Compound	Symmetry	System	Method	Result
half-Heusler ZrCoSb	F-43m	-	DFT-r2SCAN	average vibrational frequency of the zirconium atoms 184 1/cm; average vibrational frequency of the cobalt atoms 212 1/cm; average vibrational frequency of the antimony atoms 157 1/cm
PbC12N4H10Cl2	P-1, triclinic	valence-band holes	r2SCAN with spin–orbit coupling	Seebeck coefficient (1e+18 cm⁻³ doping, 900 K) 750 uV/K; Seebeck coefficient (1e+19 cm⁻³ doping, 900 K) 552 uV/K; Seebeck coefficient (1e+20 cm⁻³ doping, 900 K) 353 uV/K; Seebeck coefficient (1e+21 cm⁻³ doping, 900 K) 147 uV/K